compound; space group; system; functional; result
RuNiGaAl; P4mm; -3% biaxial (001) strain at constant perpendicular cell length; GGA-PBEsol; "density of electronic states g(E) within roughly 0.2 eV on either side of the Fermi level 0.341 states/eV per atom; average v_F 5.455 10⁵ m/s; strain energy E_s 33.71 meV per atom; mean in-plane normal stress in the tension-positive convention -15.28 GPa"
TaPtSe4; P2/m; -; rev-vdW-DF2; density of electronic states g(E) within roughly 0.2 eV on either side of the Fermi level 0.567 states/eV per atom
ZrSnSe₄; -; 2D slab; RPBE; density of electronic states g(E) within roughly 0.2 eV on either side of the Fermi level 0.194 states/eV per atom
ZrTiCo₂Si₄; Pm; (100) plane strained biaxially by +2%; GGA-PBE; density of electronic states g(E) within roughly 0.2 eV on either side of the Fermi level 0.532 states/eV per atom